Formula, Symmetry, Case, Method, Mean atomic volume [Å³/atom]
LiMoPO, Pmma, +1.2% biaxial strain in the (100) plane, DFT-r2SCAN, 15
C54 RuAl2, -, -, DFT-r2SCAN, 14